Simulation summary

With r²SCAN, we obtain for Ge at the Ti position in anatase (titanium dioxide) (charge 0) (remark: such values missed their lab check, which had only other elements) an initial-state Ti 2p binding-energy shift from the perfect crystal (mean over 2 atoms 3.0 Å from the defect's centre) of -0.03 eV, an initial-state Ti 2p binding-energy shift from the perfect crystal (mean over 2 atoms 3.1 Å from the defect's centre) of -0.02 eV and an initial-state Ti 2p binding-energy shift from the perfect crystal (mean over 4 atoms 3.7 Å from the defect's centre) of -0.01 eV.